DFT results

crystal & space group & system & theory & remark & result \\
\hline
interstitial oxygen in low-density amorphous InGaZnO$_4$ (4.75 g/cm³) & - & at a site where it rests at charge 0 as a peroxide ion, with O bonded to Ga at 1.89 Å, In at 2.15 Å, and O bonded to Zn at 2.05 Å, In at 2.22 Å & HSE06 (relaxed in HSE06) & a learned potential made the glass; not checked against measurements, and a related check on crystals missed; one site in one model; includes a lasting rearrangement of the glass & transition level above valence band (0/-2) 1.35 eV \\
Ni adsorbed on free-standing monolayer 1T-ZrS$_2$ & - & - & rev-vdW-DF2 & its spin or shape changed in this method; such values missed their lab check & transition level above valence band (+2/+1) -0.25 eV; transition level below conduction band (+2/+1) 1.39 eV; transition level relative to the vacuum level (+2/+1) -6.85 eV \\
hafnium zirconate & #2 & Fe$_{\mathrm{i}}$ center, an ordered alloy & HSE06 hybrid DFT & a lower state may be missing; less sure for a partly filled d or f shell; the host's gap may be too narrow; this method missed its lab check & transition level above valence band (+3/+2) 1.88 eV; transition level below conduction band (+3/+2) 3.57 eV; transition level above valence band (+2/+1) 3.43 eV; transition level below conduction band (+2/+1) 2.02 eV; transition level above valence band (+1/0) 4.61 eV; transition level below conduction band (+1/0) 0.84 eV \\
O_Te defect in a free-standing 2H-MoTe$_2$ monolayer & - & - & r²SCAN+rVV10 & such values missed their lab check & transition level above valence band (0/-1) 1.34 eV; transition level below conduction band (0/-1) -0.16 eV; transition level relative to the vacuum level (0/-1) -3.74 eV \\